{"formula": "cubic MgTiPtIr", "sg": "F-43m, cubic", "xc": "PBEsol", "average DOS within approximately ±0.2 eV of the Fermi level [states/eV per atom]": 0.693, "mean Fermi velocity ⟨vF⟩ [10⁵ m/s]": 4.114, "direction-averaged Drude plasma frequency [eV]": 4.875, "ρ0λ averaged over transport directions [10⁻¹⁶ Ω m²]": 9.676}
{"formula": "rhombohedral SrIrGe2", "sg": "R-3m, rhombohedral", "xc": "HSE06", "average DOS within approximately ±0.2 eV of the Fermi level [states/eV per atom]": 0.508, "mean Fermi velocity ⟨vF⟩ [10⁵ m/s]": 4.924, "GH [GPa]": 33.17, "VRH Young's modulus [GPa]": 88.15, "elastic stiffness c11 [GPa]": 182.2, "elastic stiffness c12 [GPa]": 97.33}